{"compound": "YIr3Si2", "space_group": "P6/mmm", "method": "DFT-LDA", "formation enthalpy [eV/atom]": -0.96}
{"compound": "GePtSiY", "space_group": "Cm", "method": "MACE-MPA-0 (machine-learned potential)", "formation enthalpy [eV/atom]": -0.88}
{"compound": "LaZr₂Sn intermetallic", "space_group": "Cmcm", "method": "GAM", "formation enthalpy [eV/atom]": -0.30}
{"compound": "C₁₃P₂", "space_group": "R3̄m", "method": "GGA-PBEsol", "formation enthalpy [eV/atom]": 0.76}
{"compound": "TaMoSi3C5", "space_group": "P3m1", "method": "PET-OMat-S (machine-learned potential)", "formation enthalpy [eV/atom]": 0.04}
{"compound": "MgHgCdS₃ (magnesium mercury cadmium sulfide)", "space_group": "P3m1", "method": "DFT-LDA", "remark": "doubtful: it includes the strain energy of another functional's geometry", "formation enthalpy [eV/atom]": -0.81}
{"compound": "GeS₃Sn", "space_group": "P3̄1m", "method": "rMS-RPBEl", "remark": "doubtful: it includes the strain energy of another functional's geometry", "formation enthalpy [eV/atom]": -0.18}
{"compound": "GaIn₆N₂Sb₅", "space_group": "R3m", "method": "MACE-MPA-0 (machine-learned potential)", "formation enthalpy [eV/atom]": 0.20}
{"compound": "Hg4Mg2SeTe5", "space_group": "Cm", "method": "PET-OMAD-S (machine-learned potential)", "formation enthalpy [eV/atom]": -0.39}
{"compound": "C₁₃H₁₀N₄Se₅", "space_group": "C2", "method": "DFT-LDA", "remark": "doubtful: it includes the strain energy of another functional's geometry", "formation enthalpy [eV/atom]": 0.09}
{"compound": "Ca₂MgNi₄Al₃ intermetallic", "space_group": "P4̄m2", "method": "SevenNet-0 (machine-learned potential)", "formation enthalpy [eV/atom]": -0.37}
{"compound": "AlAs₄Ga₇P₄", "space_group": "R3m", "method": "BEEF-vdW", "remark": "doubtful: it includes the strain energy of another functional's geometry", "formation enthalpy [eV/atom]": -0.39}